Cs2SnP2 [Ibam, No. 72] | r2SCAN+rVV10 | calculated minimum direct band gap: 1.94 eV | calculated band gap including spin-orbit coupling: 1.58 eV
C5H3BrN2S [P21/c, No. 14] | r2SCAN+rVV10 | calculated minimum direct band gap: 3.52 eV
In5GaCl8 [F-43m, No. 216] | r2SCAN+rVV10 | calculated minimum direct band gap: 3.23 eV
NaCaCeF6 [P3, No. 143] | HSE06 | calculated minimum direct band gap: 4.83 eV
Cs2UIBr5 [I4mm, No. 107] | HSE06 | calculated minimum direct band gap: 3.06 eV
RbMgCrCl6 [P312, No. 149] | r2SCAN+U+rVV10 | calculated minimum direct band gap: 2.95 eV
Ac2MgZrO6 [P21/c] | HSE06 | calculated minimum direct band gap: 6.15 eV | calculated band gap including spin-orbit coupling: 6.08 eV | calculated minimum vertical band gap in the presence of SOC: 6.10 eV
CdCoP2O7 [P1, No. 1] | HSE06 | calculated minimum direct band gap: 4.86 eV
C2H6Br2S [P21/c, No. 14] | HSE06 | calculated minimum direct band gap: 3.53 eV | calculated band gap including spin-orbit coupling: 3.46 eV
K2AcNpSe4 [P2/m] | HSE06 | calculated minimum direct band gap: 2.09 eV
C4H8F2O6Pb2S2 [C2/c, No. 15] | HSE06 | calculated minimum direct band gap: 5.92 eV | calculated band gap including spin-orbit coupling: 5.32 eV | calculated minimum vertical band gap in the presence of SOC: 5.37 eV
Na2PdBr6 [P21/c, No. 14] | HSE06 | calculated minimum direct band gap: 1.87 eV | calculated band gap including spin-orbit coupling: 1.67 eV | calculated minimum vertical band gap in the presence of SOC: 1.69 eV
KNaZrS3 [C2/c, No. 15] | HSE06 | calculated minimum direct band gap: 3.03 eV | calculated band gap including spin-orbit coupling: 2.80 eV
Ca2V(PO4)(P2O7) [P21/c, No. 14] | HSE06 | calculated minimum direct band gap: 3.44 eV
Rb3LiSi4 [Pnma, No. 62] | HSE06 | calculated minimum direct band gap: 1.96 eV | calculated band gap including spin-orbit coupling: 1.96 eV
Rb2NaTl3Br6 [C2/m, No. 12] | r2SCAN+rVV10 | calculated minimum direct band gap: 3.48 eV | calculated band gap including spin-orbit coupling: 3.27 eV